reaction PtBr$_{2}$(g) → PtBr(g) + Br(g) by CCSD(T)//ωB97X-D3(BJ) (remark: not checked against measurements) → BDE(0 K) 3.09 eV
0.25 ML O(hcp)/Ru(0001)-(2×2), surface O atom (bonded to 2 Ru, and to Si of the adsorbate; 0.6 Å above the adsorbate-free surface's top heavy atom) beside reacted Si(nPr)Cl3 (split into C3H7ClSi (on O and Ru) and 2 × Cl (on Ru)), areal coverage of 0.99 per square nanometer by r2SCAN ΔSCF on r2SCAN+rVV10 geometries (remark: its lab check passed, but had no case like this; other products may be lower) → O 1s binding energy (referenced to the Fermi level, calibrated to one measured line) 529.94 eV